{"formula": "Si3N4(0001) (β phase, NH2: 6.0 nm⁻², NH: 6.0 nm⁻²)", "case": "N atom (in F5H5HfN3W; bonded to 2 H and Hf) of the adsorbed product of the step Hf-N-H* + WF6 → Hf-N-WF5* + HF (earlier: HfCl4 binds at N-H and loses Cl as HCl, then NH3 replaces the grafted group's Cl with NH2, releasing HCl (three times)), 0.67 nm⁻² coverage", "xc": "HSE06 ΔSCF on r2SCAN+rVV10 geometries", "remark": "its lab check passed, but had no case like this; the product may have lower forms", "N 1s binding energy (referenced to the vacuum level of the adsorbate-free surface, calibrated to one measured line) [eV]": 401.06, "N 1s relative binding energy (substrate line set to zero) [eV]": 0.63}
{"formula": "amorphous SiO2 with 4.1 Si-CH3 per nm²", "case": "N atom (in a molecule with no bond to the surface; bonded to 2 C) of intact adsorbed imidazole, coverage 0.69 per nm²", "xc": "r2SCAN ΔSCF on r2SCAN+rVV10 geometries", "remark": "its lab check passed, but had no case like this; one small patch, and a learned potential made the glass", "N 1s binding energy (referenced to the vacuum level of the adsorbate-free surface, calibrated to one measured line) [eV]": 403.03}